r2SCAN meta-GGA gives hexagonal Ti<sub>6</sub>MnGe (titanium manganese germanide) [P-6m2, No. 187] a net magnetic moment of 0.00 μB per atom. r²SCAN+U gives monoclinic Sr<sub>3</sub>MnO<sub>5</sub> (strontium manganese oxide) [P2<sub>1</sub>/m, No. 11] a net magnetic moment of 0.00 μB per atom. r2SCAN meta-GGA gives hexagonal intermetallic SrPtAl [P-6m2, No. 187] a net magnetic moment of 0.00 μB per atom. r²SCAN+rVV10 predicts that CoGaSn2Sb3 [P1] (remark: the magnetic order is undecided) has a net magnetic moment of 0.00 μB per atom. r2SCAN meta-GGA gives trigonal Mg<sub>5</sub>Si (magnesium silicide) [P-3m1, No. 164] a net magnetic moment of 0.00 μB per atom. r²SCAN+rVV10 predicts that orthorhombic AgMo(PO<sub>4</sub>)F<sub>2</sub> [P2<sub>1</sub>2<sub>1</sub>2<sub>1</sub>, No. 19] has a net magnetic moment of 0.22 μB per atom. r²SCAN+rVV10 gives monoclinic Bi<sub>2</sub>PoTe<sub>2</sub> [P2<sub>1</sub>/m, No. 11] a net magnetic moment of 0.00 μB per atom. r²SCAN+U predicts that Sr2MoO4 [Cmce] has a net magnetic moment of 0.00 μB per atom. r2SCAN meta-GGA gives CoAl4 [Cmmm] a net magnetic moment of 0.00 μB per atom. r2SCAN meta-GGA gives orthorhombic CoNi<sub>5</sub>Si<sub>3</sub> (cobalt nickel silicide) [Amm2, No. 38] (remark: the magnetic order is undecided) a net magnetic moment of 0.10 μB per atom. r²SCAN+rVV10 gives monoclinic MnZrSe<sub>3</sub> (manganese zirconium selenide) [P2<sub>1</sub>/m, No. 11] a net magnetic moment of 0.00 μB per atom. B3LYP gives cubic SrLaAlTiO<sub>6</sub> [F-43m, No. 216] a net magnetic moment of 0.00 μB per atom. r²SCAN+rVV10 gives tetragonal Au<sub>4</sub>Cd<sub>3</sub>Si (gold cadmium silicide) [I4/mmm, No. 139] a net magnetic moment of 0.00 μB per atom. OFR2 gives tetragonal Mn<sub>2</sub>TiSi (manganese titanium silicide) [P4/mmm, No. 123] a net magnetic moment of 0.49 μB per atom. r2SCAN meta-GGA gives monoclinic SrV<sub>2</sub>O<sub>4</sub>Se<sub>2</sub> [P2<sub>1</sub>, No. 4] (remark: the magnetic order is undecided) a net magnetic moment of 0.22 μB per atom. r²SCAN+U+rVV10 predicts that Mn2WO7 [P-1] has a net magnetic moment of 0.00 μB per atom. rev-vdW-DF2 gives triclinic NO<sub>2</sub> [P-1, No. 2] a net magnetic moment of 0.00 μB per atom. r2SCAN meta-GGA predicts that monoclinic Sc<sub>8</sub>Ti<sub>10</sub>N<sub>21</sub> (scandium titanium nitride) [Cm, No. 8] has a net magnetic moment of 0.00 μB per atom. r2SCAN meta-GGA gives monoclinic Sr<sub>4</sub>CuO<sub>5</sub> (strontium copper oxide) [C2/m, No. 12] a net magnetic moment of 0.00 μB per atom. r²SCAN+U predicts that Fe23O32 [Cm] has a net magnetic moment of 0.73 μB per atom. r2SCAN meta-GGA gives Mg2TaO4 [Pnnm] a net magnetic moment of 0.00 μB per atom. r²SCAN+rVV10 predicts that hexagonal WNi<sub>3</sub>P<sub>4</sub> (tungsten nickel phosphide) [P6<sub>3</sub>/mmc, No. 194] has a net magnetic moment of 0.00 μB per atom. r2SCAN meta-GGA gives cubic intermetallic Mn<sub>2</sub>MoAl [Fm-3m, No. 225] a net magnetic moment of 1.33 μB per atom. r2SCAN meta-GGA predicts that AuInHfO5 [P21/c] has a net magnetic moment of 0.00 μB per atom. r²SCAN+rVV10 predicts that Au2Sc2SnS4 [C2/m] has a net magnetic moment of 0.00 μB per atom. r2SCAN meta-GGA predicts that orthorhombic Ti<sub>3</sub>B<sub>2</sub> (titanium boride) [Pnnm, No. 58] has a net magnetic moment of 0.00 μB per atom. r2SCAN meta-GGA gives orthorhombic Nb<sub>2</sub>Mn<sub>4</sub>Ga<sub>3</sub>C<sub>3</sub> (niobium manganese gallium carbide) [Cmcm, No. 63] a net magnetic moment of 0.92 μB per atom. r²SCAN+D4 predicts that rhombohedral Ag<sub>2</sub>Bi<sub>4</sub>Se<sub>7</sub> (silver bismuth selenide) [R-3m, No. 166] has a net magnetic moment of 0.00 μB per atom. r²SCAN+U predicts that monoclinic Mn<sub>5</sub>O<sub>8</sub> (manganese oxide) [C2/m, No. 12] has a net magnetic moment of 0.00 μB per atom. r2SCAN meta-GGA gives TiTa3N4 [Pm-3m] a net magnetic moment of 0.00 μB per atom. r²SCAN+U+rVV10 predicts that CrNbO5 [Pbcm] (remark: the magnetic order is undecided) has a net magnetic moment of 0.14 μB per atom. r²SCAN+rVV10 gives orthorhombic CuGa<sub>2</sub>RhS<sub>5</sub> (copper gallium rhodium sulfide) [Cmcm, No. 63] a net magnetic moment of 0.07 μB per atom.